Simulation summary

DFT (r2SCAN) gives Cr_Si in beta-Si₃N₄ [P6₃/m] (most stable configuration of each charge state) (remark: the supercell may bias an open shell's anisotropy; not checked against measurements) a slope of the formation energy with tensile biaxial strain in the (001) plane (charge 0) of -93 meV/%, a slope of the formation energy with tensile strain under uniaxial stress along [100] (charge 0, minimum over orientations) of -51 meV/% and a slope of the formation energy with tensile strain under uniaxial stress along [100] (charge 0, maximum over orientations) of -12 meV/%.
DFT (r2SCAN) predicts that Ag_Si in α-quartz SiO₂ [P3₂21] (most stable configuration of each charge state) (remark: the supercell may bias an open shell's anisotropy; not checked against measurements) has a slope of the formation energy with tensile biaxial strain in the (001) plane (charge -2, Fermi level at the valence band top) of -120 meV/%, a slope of the formation energy with tensile strain under uniaxial stress along [100] (charge -2, Fermi level at the valence band top, minimum over orientations) of -62 meV/% and a slope of the formation energy with tensile strain under uniaxial stress along [100] (charge -2, Fermi level at the valence band top, maximum over orientations) of -27 meV/%.